First-principles data

Q: What does HSE give for perovskite KZnF3 (space group Pm-3m)?
A: The theoretical band gap is 6.26 eV.

Task: estimate the GGA-PBEsol result for YPtSiGe (space group C2/m).
Answer: volume 18.5 Å³/atom

Task: estimate the GGA-PBEsol result for Y2SiSe (space group R-3m).
Answer: density of states within about 0.2 eV of the Fermi level 0.263 states/eV per atom, mean Fermi velocity 4.645 10⁵ m/s, shear modulus (Hill average) 41.96 GPa, Young's modulus (Hill average) 105.7 GPa, elastic constant C11 119.2 GPa and elastic constant C12 44.31 GPa

Task: estimate the TPSS result for Pb3SrTa2O9 (space group P-3m1) (in the unit cell of Ba3SrTa2O9).
Answer: theoretical smallest direct gap 2.600 eV